Ca4MgZn3Ge4 (space group Imm2), cell parameters taken from Ba4MgZn3Ge4 by HSE06 => D(E) averaged from about 0.4 eV below to about 0.4 eV above EF 0.190 states/eV per atom